DFT results

Task: estimate the rev-vdW-DF2 result for the reaction Ru(cymene)(chd)* → Ru(cyclo[C(CH(CH2)(CH3))CHCHC(CH3)CHCH])(chd)* + H* on Ru(10-15) precovered with 11.8 H per nm² (1.69 nm² cell, chd: 1,3-cyclohexadiene, cymene: p-cymene) (remark: this method missed its lab check on clean surfaces' barriers; the barrier may be far too high, as the path may not begin at the reactant's lowest pose).
Answer: transition-state energy relative to the gas-phase reactant -2.39 eV and change in transition-state energy from the clean surface, with both energies relative to the gas 2.58 eV